Calculated properties

DFT (PBEsol) predicts that a (100)-oriented BaMg2AgSi surface (space group I4mm) (4.5 Å thick layer) has a surface energy of 0.81 J/m2.

When HFeO2 (lepidocrocite (γ), Cmcm) is measured, the mean surface energy is 0.62 J/m² (surface enthalpy, unhydrated surface). r2SCAN+rVV10 predicts that a (100)-oriented epsilon-HFeO2 surface (8.3 Å thick layer) (remark: doubtful: it includes the strain energy of another functional's geometry) has a surface energy of 1.35 J/m2.